Computed values

| compound | space group | system | theory | result |
|---|---|---|---|---|
| Ga₃ScN₄ | Cm | N self-interstitial | r2SCAN with HSE06 band edges | number of unpaired spins in charge state +2 1; number of unpaired spins in charge state +1 0.00; number of unpaired spins in charge state 0 1; number of unpaired spins in charge state -1 0.00 |
| NiCo₂ | Cmcm | (100) slab, terminated by half a plane of Ni over Co | r²SCAN | specific surface energy 2.7 J m-2 |